DFT results

MgHgSeTe (R3m), -4.5% uniaxial strain along [1-100] | MACE-MPA-0 (machine-learned potential) (remark: without LO-TO splitting) | highest optical phonon frequency at Γ: 234 cm⁻¹
Al1 Cu2 Ga1 O4 (P3̄m1) | DFT (r2SCAN) (remark: without LO-TO splitting) | highest optical phonon frequency at Γ: 794 cm⁻¹